DFT results

At the r²SCAN level, an O atom (bonded to 4 In; 3.71 Å from the defect) at interstitial H (charge +1; as a hydroxyl; nearest metals In at 2.3 Å, Ga at 2.4 Å, Ga at 2.7 Å, In at 3.0 Å and In at 3.2 Å) in a-InGaO (In:Ga = 2:1) (remark: not checked against measurements; a learned potential made the glass; without the cell's charged background, about 0.2 eV higher per unit of positive charge; with the core hole its sign may differ) shows an initial-state O 1s binding-energy shift (relative to its element's mean in the defect-free film) of 0.43 eV and an initial-state O 1s binding-energy shift (relative to the same atom without the defect) of 0.07 eV.
According to r²SCAN, an O atom (bonded to 2 Ga and 1 Zn; 3.65 Å from the defect) at an O vacancy holding one H (charge +1; as H on metal; the missing O was bonded to 2 Ga and 1 Zn; nearest metals Ga at 1.9 Å, Zn at 2.0 Å, Ga at 2.5 Å, Ga at 2.5 Å and Zn at 3.5 Å) in a-GaZnO (Ga:Zn = 2:1) (remark: not checked against measurements; a learned potential made the glass; includes a lasting rearrangement of the glass; without the cell's charged background, about 0.2 eV higher per unit of positive charge; with the core hole its sign may differ) has an initial-state O 1s binding-energy shift (relative to its element's mean in the defect-free film) of -0.03 eV and an initial-state O 1s binding-energy shift (relative to the same atom without the defect) of 0.25 eV.